Calculated properties

Compound  Symmetry  Functional  E_form [eV/atom]
V3C2H  R-3m, #166  GGA-PBEsol  -0.5